1. IrAl3 [P63/mmc], Pd_Ir center, 12.5% Pd: DFT-PBEsol density of states within about 0.4 eV of the Fermi level 0.255 states/eV per atom
2. ZrV2 [P63/mmc], (10-10)-oriented surface, 8.9 Å film: SevenNet-l3i5 (machine-learned potential) surface energy 1.80 J/m2
3. A15 Mo3Ge [Pm-3n], Au substituting for Mo, 1 in 24: DFT (r2SCAN) density of states within about 0.4 eV of the Fermi level 0.529 states/eV per atom
4. V3Si2 [P4/mbm], (100)-oriented surface, 12.6 Å film: optB86b-vdW (remark: doubtful: it includes the strain energy of another functional's geometry) surface energy 2.84 J/m2
5. V2CS [R-3m], (11-20)-oriented surface, 7.6 Å film: hybrid DFT (HSE06) work function 4.27 eV
6. BaMgCu2 [R-3m], Ag_Mg center, 1 in 8: DFT-PBEsol density of states within about 0.4 eV of the Fermi level 0.509 states/eV per atom
7. rock-salt sodium hydride: DFT-PBEsol energy of formation -0.22 eV/atom; vs measured: formation enthalpy -56 kJ/mol (298 K, calorimetry)
8. Pt2CoAl3 [P4/mmm]: BLYP density of states within about 0.4 eV of the Fermi level 0.454 states/eV per atom
9. SrCuBiS3 [P21/m], (001) surface, 8.4 Å film: DFT-PBEsol electron affinity 3.15 eV
10. Sn5Ge3Si4 [Pm], Bi_Sn center (site 5 of 5), 1 in 10: r²SCAN+rVV10+SOC density of states within about 0.4 eV of the Fermi level 0.182 states/eV per atom
11. Ti2Rh6B [Fm-3m], Ta_Ti center, 1 in 8: DFT (r2SCAN) density of states within about 0.4 eV of the Fermi level 0.517 states/eV per atom
12. stannite Cu2HgSnTe4, W_Hg center, 1 in 4: DFT (LDA) (remark: doubtful) net spin moment of the cell 0.406 μB, largest spin moment on one atom 0.223 μB
13. Mn5Si3 [P63/mcm], Ga_Si center, 1 in 12: hybrid DFT (HSE06) density of states within about 0.4 eV of the Fermi level 0.318 states/eV per atom, spin polarisation near the Fermi level -28.14 %, net spin moment of the cell 62.27 μB, largest spin moment on one atom 3.651 μB
14. RbInSbH [R3m]: PBEsol+D3(BJ) calculated band gap 0.64 eV
15. Pd3NiGe4 [Pm], neutral Pd vacancy (site 3 of 3), 32-atom cell: hybrid DFT (HSE06) density of states within about 0.4 eV of the Fermi level 0.244 states/eV per atom
16. CdPbO3 [R-3], P_O center, 1 in 18: r²SCAN+rVV10 net spin moment of the cell 1.04 μB, largest spin moment on one atom 0.553 μB
17. Mo3SnS6Se2 [P3m1], As_S center (site 2 of 6), 1 in 18: DFT (LDA) (remark: doubtful: it includes the strain energy of another functional's geometry) substitution energy 1.71 eV
18. SrMg2Rh [R3m], (11-20)-oriented surface, 6.9 Å film: DFT-PBEsol work function 2.99 eV
19. In2MnZr2S6 [C2/m], (010) surface, 10.9 Å film: DFT (r2SCAN) (remark: not the ground state) largest spin moment on one atom 4.297 μB
20. PtPd2In [P4/mmm], Au_Pd center, 12.5% Au: AM05 density of states within about 0.4 eV of the Fermi level 0.687 states/eV per atom
21. CaY3 [P63/mmc], Ba substituting for Ca, 1 in 6: DFT-PBEsol substitution energy 0.29 eV
22. ordered PtSe0.5S1.5 [P-3m1]: r²SCAN+rVV10 (remark: doubtful: it includes the strain energy of another functional's geometry) energy of mixing from PtS2 and PtSe2 in the P-3m1 structure 2.841 meV/atom
23. SnGeSi5C [I-4]: DFT (LDA) hole mass (harmonic mean over directions) 0.284 m_e
24. 3R-tungsten diselenide [R3m]: MACE-MPA-0+D3(BJ) (machine-learned potential) elastic constant C44 19.36 GPa, Poisson's ratio (Hill average) 0.230
25. BaAl2Ge2 [I4/mmm], Sn substituting for Ge, 1 in 10: DFT-PBEsol lattice constant a 4.302 Å, lattice constant c 12.49 Å, mean distance from the doped site to its 4 nearest neighbours 2.758 Å, change in volume per atom 1.754 %
26. Mg5ZnO6 [Pmmm], N substituting for O (site 3 of 4), 1 in 24: DD-RSH-CAM calculated gap between filled and empty levels 3.723 eV, net spin moment of the cell 1 μB, largest spin moment on one atom 0.480 μB
27. PdCu2Al [F-43m], (110)-oriented surface, 6.3 Å film: DFT (r2SCAN) (remark: doubtful) density of states within about 0.2 eV of the Fermi level 0.425 states/eV per atom
28. TiSnTaS6 [Cm], atomically thin sheet, 2 layers: r²SCAN+D3(BJ) cleavage energy 0.39 J/m2
29. Nb2Ir2GaBi [I-42d]: DFT-PBEsol hole mass (harmonic mean over directions) 0.464 m_e
30. Ru4CuAl5, (110) surface slab, about 9 Å thick ({310} on the underlying cubic axes): DFT (LDA) work function 4.58 eV
31. La7Bi3N2 [I4/mmm], neutral Bi-on-La antisite (site 1 of 3), 24-atom cell: DFT-PBEsol density of states within about 0.4 eV of the Fermi level 0.712 states/eV per atom
32. Ag5F3Br2 [C2/m]: SevenNet-l3i5 (machine-learned potential) (remark: doubtful: it relaxed to a cell whose proportions differ from the given one's by over 8%) volume 19.3 Å³/atom